With PBEsol, we obtain for the (101) surface plane of Hf4N4Ta [I4/m, tetragonal] (11.4 Å thin film) a density of states within about 0.2 eV of the Fermi level of 0.502 states/eV per atom.
With HSE06, we obtain for Ga5PdSc3 [P31m, trigonal] a density of states within about 0.4 eV of the Fermi level of 0.208 states/eV per atom.
With PBEsol, we obtain for the (001) surface of NbVSi [Pnma] (7.9 Å film) (remark: doubtful: the average over energy may be far from the value at the Fermi level itself, and can even change the other way) a density of states within about 0.2 eV of the Fermi level of 0.733 states/eV per atom.
Calculations on a neutral molybdenum-site vacancy (V(Mo)) in C2MoTa3 [P3m1, trigonal] (24-atom cell, μ_i = μ_i(pure element)) with MS0 (remark: doubtful: it includes the strain energy of another functional's geometry) yield a formation energy of 4.04 eV.
Calculations on BMoNi [P4/nbm, tetragonal] with r²SCAN yield a formation energy of -0.20 eV/atom.
Calculations on the (001) surface plane of orthorhombic platinum silicide (11.8 Å thin film) with PBEsol yield a surface energy of 1.72 J/m2.
With r²SCAN, we obtain for the (110) surface plane of CrF6K2Na [Fm-3m, cubic] (11.7 Å thin film) an electron affinity of 2.33 eV.
Calculations on the (100) surface plane of ordered Ga0.6Al0.4P [Imm2, orthorhombic] (7.7 Å thin film) with HSE06 yield a surface energy of 0.91 J/m2.